{"formula": "La4GeSe2S", "sg": "Imma", "xc": "r2SCAN+rVV10", "Ge-site Vzz [×10²¹ V/m²]": 0.62, "EFG asymmetry parameter η at the Ge site": 0.93, "magnitude of the Ge quadrupole coupling constant [MHz]": 2.93, "highest-frequency Ge NQR line [MHz]": 0.452, "S-site Vzz [×10²¹ V/m²]": -0.86, "EFG asymmetry parameter η at the S site": 0.60}
{"formula": "SrLa4Al4TiO15", "sg": "Pmma", "xc": "r2SCAN shifted to the HSE06 gap", "static refractive index n(0)": 2.06, "high-frequency dielectric constant": 4.24, "index of refraction at 589 nm": 2.10, "double refraction at long wavelengths": 0.009, "Δn at 589 nm": 0.010, "Abbe no.": 35}